First-principles data

HSE06 ΔSCF on r²SCAN+rVV10 geometries gives a surface O atom (bonded to Si, and to W of the adsorbate; 0.8 Å below the adsorbate-free surface's top heavy atom) beside reacted WF6 (split into F5W (on O) and F (on Si)) on dried amorphous SiO2, with strained, exposed Si and 1.4 free OH per nm² (coverage 0.69 per nm²) (remark: its lab check passed, but had no case like this; one small patch, and a learned potential made the glass; the surface is metastable, as it has a lower form; other products may be lower) a binding energy E<sub>b</sub> of the oxygen 1s level with respect to the vacuum level of the surface without adsorbates (calibrated to one measured line) of 538.62 eV and an O 1s chemical shift referenced to the substrate's own O 1s line of 0.46 eV.